Mg2BeTeO6 in Pnma, #62
functional: r2SCAN
density: 4.68 g/cm^3
E_hull (compound itself excluded from the hull): -3 meV atom⁻¹
cohesive energy: 4.96 eV per atom